First-principles data

The (100) surface of Cu2InAlSe4 in I-42m (11.3 Å film) was studied in HSE12, where its theoretical energy band gap equals 1.52 eV. A sheet of USeO5 in P21/m (1 layer) was studied in HSE06+D3(BJ), where its theoretical minimum direct band gap equals 4.437 eV. Within r²SCAN, MgIrZn2 in I4/mmm is found to have a DOS within ~0.2 eV of E_F of 0.333 states/eV per atom and a ⟨v_F⟩ of 7.420 10⁵ m/s. Within r²SCAN, a (110) slab of iron disilicide (FeSi2) in P4/mmm, #123 (9.5 Å film) is found to have a DOS within ~0.2 eV of E_F of 0.427 states/eV per atom. Within PBEsol, MnCoGe in P6_3/mmc, #194 is found to have a theoretical energy band gap of 0.00 eV. A Bi-on-Mg substitution in Mg2Pb3S5 in C2/m, #12 (1 in 6) was studied in HSE06 (remark: doubtful: it includes the strain energy of another functional's geometry), where its energy of substitution equals 2.99 eV. YInSe3 in R3c, #161 was studied in PET-MAD-S 1.6+D3(BJ) (machine-learned potential), where its E_f equals -1.39 eV per atom. Within TPSS, a Zn-on-Al substitution (next to 3 Ni) in CoNiAl6 in P-6m2, #187 (16.7% Zn) is found to have a DOS within ~0.4 eV of E_F of 0.218 states/eV per atom. Ba2LaAcO4I2 in Amm2, #38 was studied in PBEsol, where its arithmetic mean of the Voigt and Reuss shear moduli equals 18.86 GPa, its isotropic Young's modulus in the Voigt–Reuss–Hill (VRH) scheme equals 48.29 GPa, its highest zone-center phonon frequency of the computed cell equals 545.8 cm^-1, its energy of mixing ΔE_mix (reference states: BaAcO2I and BaLaO2I, both in space group I4mm) equals -0.731 meV atom⁻¹, its VRH Poisson's ratio equals 0.280 and its longitudinal wave velocity of the polycrystalline aggregate equals 3.152 km/s. Within r2SCAN+rVV10, a KHO(010) slab in P2_1/c, #14 (7.9 Å film) is found to have a theoretical energy band gap of 3.52 eV. a ScPdAg(100) slab in I4mm, #107 (8.5 Å film) was studied in HSE06 (remark: doubtful), where its DOS within ~0.2 eV of E_F equals 0.375 states/eV per atom. The (11-20) surface of LiSbO3 in R-3c (5.2 Å film) was studied in PBEsol, where its ionization energy equals 7.09 eV. CoTeMoO6 in P2_12_12, #18 was studied in HISS (remark: not the ground state), where its theoretical energy band gap equals 4.18 eV. an Y5Bi4Se(100) slab in I4/m, #87 (9.7 Å film) was studied in r2SCAN+D3(BJ)-ATM+SOC (remark: doubtful: it includes the strain energy of another functional's geometry), where its surface energy equals 0.89 J/m². Ga2SeSTe in Cc, #9 was studied in r²SCAN, where its lowest photon energy hν with α ≥ 10 μm⁻¹ equals 2.886 eV, its reflectivity R(λ = 589 nm) equals 23.56 %, its RI at 589 nm equals 2.887, its extinction coefficient at 589 nm equals 0.000, its RI at 193 nm equals 1.992 and its extinction coefficient at 193 nm equals 1.982. Within r²SCAN, BaRh2Sn in P6_3/mmc, #194 is found to have a DOS within ~0.2 eV of E_F of 0.645 states/eV per atom. Within r²SCAN, a Fe2Co3Ni2(11-20) slab in R3m, #160 (4.9 Å film) is found to have a mean nearest-neighbour (NN) spacing of 2.352 Å, a distance between the top and bottom atomic planes of the slab of 3.942 Å and a shortest interatomic distance of 2.307 Å. MgHgZnS3 in P3m1 was studied in r2SCAN+rVV10, where its theoretical widest band gap in the vicinity of the Fermi level equals 1.315 eV and its theoretical energy of the lowest unoccupied state relative to the highest occupied state equals 1.315 eV. Within r²SCAN, Zn substituting for As (next to 4 Y and 2 Zr) in Y3ZrAs4 in Cmmm (1 in 16) is found to have a length of lattice vector a of 8.087 Å, a b of 11.43 Å, a c-axis lattice parameter of 4.042 Å, a doped-site bond distance d_avg, averaged over the 6 nearest neighbours of 2.898 Å and a ΔV/V (per-atom volumes) of 0.015 %. A neutral vacant Rb site in RbKMg2Bi2 in P4mm, #99 (24-atom cell) was studied in HSE06, where its theoretical widest band gap in the vicinity of the Fermi level equals 0.967 eV and its theoretical energy of the lowest unoccupied state relative to the highest occupied state equals 0.000 eV. Within PET-OMat-S (machine-learned potential), Cr2Co2Ni3Pt in Fmmm, #69 is found to have an E_f of -0.01 eV per atom. a full-Heusler Sr2AuBi(110) slab (5.6 Å film) was studied in HSE06, where its EA equals 2.65 eV. An In-on-Ga substitution in CaZn3Ga in I4mm, #107 (1 in 5) was studied in PBEsol, where its DOS within ~0.4 eV of E_F equals 0.403 states/eV per atom. Within r2SCAN+D3(BJ), Ta substituting for Nb in 1T-NbS2 in P-3m1 (1 in 9) is found to have a length of lattice vector a of 3.372 Å, a c-axis lattice parameter of 5.880 Å, a doped-site bond distance d_avg, averaged over the 6 nearest neighbours of 2.447 Å and a ΔV/V (per-atom volumes) of 0.197 %. an Ir2Co3(110) slab in I4/mmm, #139 (3.7 Å film) was studied in PBEsol, where its DOS within ~0.2 eV of E_F equals 1.721 states/eV per atom, its spin polarisation of the electronic states near the Fermi level equals -26.88 % and its maximum local spin moment equals 1.815 μ_B. The (110) surface of Pt5Ni4Cu in P4/mmm (5.7 Å film) was studied in PBEsol, where its surface energy equals 2.42 J/m². Within HSE06, a BaMg3La2(110) slab in P4/mmm, #123 (11.3 Å film) is found to have a theoretical energy band gap of 0.00 eV. A 2D form of OsTlOCl4 in C2/m, #12 (2 layers) was studied in r2SCAN+rVV10, where its mean nearest-neighbour (NN) spacing equals 2.311 Å, its geometric thickness (center to center of the outermost atoms) equals 8.942 Å and its average interlayer distance d equals 5.635 Å. HCoOCl in P6_3mc, #186 was studied in PBEsol, where its maximum local spin moment equals 2.524 μ_B. an ordered Sc0.5Al0.5N(101) slab in P4/nmm, #129 (11.5 Å film) was studied in HSE06, where its ionization energy equals 3.34 eV. a BaAsF(010) slab in C2/m, #12 (6.7 Å film) was studied in r²SCAN, where its EA equals 1.99 eV. A neutral vacant Y site (next to 3 Se and 3 Te) in Y6Te3Se2 in C2/m, #12 (33-atom cell, from the pure elements) was studied in r²SCAN, where its E_form equals 0.98 eV.